When orthorhombic C1 Ho1 Ru2 Si1 (Cmcm, #63) is calculated with phonons alone in PBEsol, at 300 K, the mean free path of electrons at 300 K is 4.9 nm.